DFT results

Crystal; Symmetry; System; Functional; Remark; Result
monoclinic hafnium dioxide; P2_1/c; vacancy–C defect pair (V_O–C_O), charge -1, spin 1/2, on the O site with 4 Hf at a mean 2.20 Å and the O site with 3 Hf at a mean 2.08 Å, about C1 symmetry, nucleus: O with 3 Hf at 2.05 to 2.14 Å, 3.61 Å from the atom with the most spin; r2SCAN on HSE06 geometries; in a test radical the isotropic part was over 25% off the all-electron value; "isotropic ¹⁷O hyperfine coupling a -12.6 MHz; axial ¹⁷O hyperfine coupling b (A∥ = a + 2b) -2.96 MHz"
aqueous-phase deprotonation step [InCl3(H2O)3] → [InCl3(OH)(H2O)2]⁻ + H⁺; -; -; ωB97M-V/SMD//B3LYP-D4 with no outer waters and a literature proton hydration energy; "this method missed its lab check; the method's mean absolute error on like measurements is 4.1 log units"; "pKa at 25 °C 4.9; standard Gibbs energy of reaction at 25 °C 28.2 kJ/mol"
one W adatom at the triangular-microfaceted B step of the Pt(111) surface; -; -; transition-state theory on r2SCAN+rVV10 with PBEsol's prefactor; "this method missed its lab check on barriers; the adatom is metastable, as it's lower once it enters or rearranges the surface; the slab's magnetism may be an artefact"; "rate per path of descending the step by a hop (25 °C) 7.2e-08 s⁻¹; rate per path of descending the step by a hop (100 °C) 0.00068 s⁻¹; rate per path of descending the step by a hop (250 °C) 23 s⁻¹; rate per path of descending the step by a hop (400 °C) 7600 s⁻¹"
antipolar o-Hf0.5Zr0.5O2 (Pbca) with 6.25% Er cation substitution compensated by 1.56% vacancies on the O sublattice; -; stress-free, one quasi-random Hf15Zr15Er2O63 cell; DFT-LDA; not checked against measurements; energy relative to the polar Pca21 phase -12.2 meV per formula unit
silicon-I; -; S–B defect pair (S_Si–B_Si), charge 0, spin 1/2, about C3v symmetry, nucleus: Si with 1 B at 2.02 Å and 3 Si at 2.36 to 2.38 Å, 2.02 Å from the atom with the most spin, mean of 3 alike; PBEsol on HSE06 geometries; probably depends on the cell's size; net spin on the atom (in its Voronoi cell) 0.011 electrons
elementary step HCOOH* → HCOO* + H* on CO-covered Ru(0001) with 9.8 preadsorbed CO per nm²; -; 1.02 nm² cell; r2SCAN+rVV10//rev-vdW-DF2; the same calculation in rev-vdW-DF2 missed its lab check on clean surfaces' barriers; "activation barrier from the adsorbed reactant 0.82 eV; reverse activation barrier from the separately adsorbed products 1.37 eV; energy of the transition state less that on the clean surface, both relative to the gas 0.11 eV"
gaseous CF2CFCHCH; -; -; ωB97M-V//ωB97X-D3(BJ); not checked against measurements; adiabatic ionization energy (the cation is rearranged) 7.04 eV
quartz (silicon dioxide); P3_221; interstitial N; HSE; -; "distance from the N atom to its nearest neighbour, O (charge +3) 1.07 Å; distance from the N atom to its nearest neighbour, O (charge +2) 1.12 Å; distance from the N atom to its nearest neighbour, O (charge +1) 1.20 Å; distance from the N atom to its nearest neighbour, O (charge 0) 1.30 Å; distance from the N atom to its nearest neighbour, O (charge -1) 1.43 Å; distance from the N atom to its nearest neighbour, Si (charge -3) 1.66 Å"
gaseous IrCl(CO)3; -; 10 Pa in 100 Pa of N2; unimolecular rate theory on PBE0-D3(BJ); the same calculation in ωB97M-V missed its lab check on main-group rates; "log10 of an upper bound on the total one-step unimolecular decomposition rate in s⁻¹ (100 °C) -3.8; log10 of an upper bound on the total one-step unimolecular decomposition rate in s⁻¹ (200 °C) -0.1; log10 of an upper bound on the total one-step unimolecular decomposition rate in s⁻¹ (300 °C) 2.1; log10 of an upper bound on the total one-step unimolecular decomposition rate in s⁻¹ (400 °C) 3.5; temperature at which an upper bound on the total one-step unimolecular decomposition rate reaches 0.01 s⁻¹ 140 °C"
transition state of the gas-phase ligand exchange CoCp2 + AlCl3 → CoCpCl + AlCpCl2; -; doublet path, step 1 of 2; ωB97X-D3(BJ); spin-contaminated; "Al-C distance (bond that the reaction forms) 2.07 Å; Al-C Mayer bond order (bond that the reaction forms) 0.71"
Rh2Si; Pnma; -; TASK; not checked against measurements; "Fermi surface area summed over both spins 22.2 Å⁻²; mean Fermi velocity 2.92 ×10⁵ m/s; density of states at the Fermi level 0.778 states/(eV atom)"
wurtzite GaN with In on 33.3% of the cation sites; -; stress-free, one quasi-random Ga32In16N48 cell, single domain; r²SCAN; not checked against measurements; "piezoelectric constant e33 0.91 C/m²; piezoelectric constant e31 -0.48 C/m²; piezoelectric constant e15 -0.33 C/m²; piezoelectric constant e31,f of a clamped film -0.75 C/m²"